First-principles data

PBE run on monoclinic FeCoSb4 in C2/m finished: magnetic moment per atom = 0.0 μB/atom
r²SCAN run on orthorhombic BaNiF4 in Cmc21 finished: magnetic moment per atom = 0.0 μB/atom
PBE run on MnCoSi2 in Pmn21 finished: magnetic moment per atom = 0.0 μB/atom
r²SCAN run on cubic CsMnVO4 in F-43m finished: magnetic moment per atom = 0.0 μB/atom
r²SCAN run on cubic Ta3Ni2AlC in Fd-3m (remark: the magnetic order is undecided) finished: magnetic moment per atom = 0.2 μB/atom
PBE run on tetragonal CsNbN2 in P41212 finished: magnetic moment per atom = 0.0 μB/atom
PBE run on orthorhombic TaOF3 in Cmcm finished: magnetic moment per atom = 0.0 μB/atom
r²SCAN run on hexagonal BaCdPb in P-6m2 finished: magnetic moment per atom = 0.0 μB/atom